Task: estimate the rVV10 result for an isolated sheet of monoclinic Se2Te [C2, #5] (1 layer).
Answer: ionization potential 5.53 eV

Q: What does PBEsol give for the orthorhombic O3RbV (010) surface [Pbcm, #57] (11.3 Å film)?
A: The ionization potential is 6.21 eV.

Q: What does HLE16 give for the rhombohedral Br2Zr (10-11) surface [R-3, #148] (14.5 Å film)?
A: The ionization potential is 6.36 eV.

Measurements on TiO2 (anatase, I41/amd) find an ionisation energy of 7.3 eV (valence band maximum relative to vacuum).
Task: estimate the r2SCAN result for the (110) surface of anatase TiO2 [I41/amd] (4.0 Å film).
Answer: ionization potential 6.29 eV

Task: estimate the optB88-vdW result for the monoclinic AuCsSSe2 (001) surface [C2/c, #15] (3.5 Å film).
Answer: ionization potential 4.88 eV

Q: What does HSE06 give for the (001) surface of CaFeGe2O6 [C2/c] (7.8 Å film) (remark: doubtful: this k-mesh is coarse for a metal)?
A: The ionization potential is 5.22 eV.

Q: What does r2SCAN give for the trigonal CaIr2O6 (11-20) surface [P-31m, #162] (10.5 Å film)?
A: The ionization potential is 5.70 eV.

Task: estimate the SCAN+rVV10 result for a neutral Te vacancy in a sheet of TeAsCl (36-atom cell) (remark: doubtful).
Answer: ionization potential 6.34 eV

Q: What does rev-vdW-DF2 give for a sheet of Hf4SnS10 [C2/m] (2 layers)?
A: The ionization potential is 6.61 eV.

Q: What does r2SCAN give for the (11-20) surface of Ga3AlP3Sb [R3m] (6.0 Å film)?
A: The ionization potential is 5.33 eV.

Task: estimate the SOGGA result for the monoclinic F4MnZn (010) surface [P21/c, #14] (7.2 Å film) (remark: not the ground state).
Answer: ionization potential 5.80 eV

Task: estimate the r²SCAN+D3(BJ)-ATM result for the orthorhombic AgScSeSrTe2 (110) surface [Cmcm, #63] (8.1 Å film).
Answer: ionization potential 5.03 eV

Task: estimate the PBEsol result for the rhombohedral ordered Hg0.4Zn0.6Se0.6Te0.4 (11-20) surface [R3m, #160] (6.3 Å film).
Answer: ionization potential 5.33 eV

Q: What does r2SCAN give for the (100) surface of BeZn4Se3Te2 [Imm2] (6.1 Å film)?
A: The ionization potential is 5.51 eV.

Q: What does HSE06 give for the tetragonal AuBr6Cs2Cu (100) surface [I4/mmm, #139] (3.8 Å film)?
A: The ionization potential is 6.22 eV.

Q: What does PBEsol give for the (100) surface of AgBO2 [C2/c] (8.7 Å film)?
A: The ionization potential is 6.12 eV.